First-principles data

Task: estimate the r2SCAN+rVV10 with HSE06 band edges result for Fm-3m CaO(100) on F-43m AlP(100).
Answer: valence-band edge of CaO above that of AlP -2.41 eV and conduction-band edge of CaO above that of AlP 0.635 eV

Task: estimate the r2SCAN+rVV10 with HSE06 band edges result for rhombohedral RbIO3(11-20) on tetragonal CuGaSe2(110), fit 2.
Answer: valence-band edge of RbIO3 above that of CuGaSe2 -2.13 eV and conduction-band edge of RbIO3 above that of CuGaSe2 0.0978 eV

Q: What does r2SCAN+rVV10 with HSE06 band edges give for trigonal SnSe2(0001) on hexagonal BaAgP(0001)?
A: The valence-band edge of SnSe2 above that of BaAgP is -1.28 eV and the conduction-band edge of SnSe2 above that of BaAgP is -0.742 eV.

Task: estimate the r2SCAN+rVV10 with HSE06 band edges result for half-Heusler HoNiSb(110) on tetragonal ZrO2(100) (remark: 4f levels left out).
Answer: valence-band edge of HoNiSb above that of ZrO2 4.07 eV and conduction-band edge of HoNiSb above that of ZrO2 -1.21 eV

Q: What does r2SCAN+rVV10 with HSE06 band edges give for trigonal La2O3(0001) on trigonal Sm2O2S(0001) (remark: 4f levels left out)?
A: The valence-band edge of La2O3 above that of Sm2O2S is -1.04 eV and the conduction-band edge of La2O3 above that of Sm2O2S is 0.298 eV.

Q: What does r2SCAN+rVV10 with HSE06 band edges give for orthorhombic Si2CN4(100) on columbite MgNb2O6(010)?
A: The valence-band edge of Si2CN4 above that of MgNb2O6 is 1.32 eV and the conduction-band edge of Si2CN4 above that of MgNb2O6 is 1.90 eV.

Q: What does r2SCAN+rVV10 with HSE06 band edges give for orthorhombic Ag3PS4(010) on tetragonal BaSe3(100)?
A: The valence-band edge of Ag3PS4 above that of BaSe3 is 0.127 eV and the conduction-band edge of Ag3PS4 above that of BaSe3 is 0.566 eV.

Q: What does r2SCAN+rVV10 with HSE06 band edges give for monoclinic ZrO2(11-1) on monoclinic LuTaO4(11-1), fit 2?
A: The valence-band edge of ZrO2 above that of LuTaO4 is -0.221 eV and the conduction-band edge of ZrO2 above that of LuTaO4 is -0.727 eV.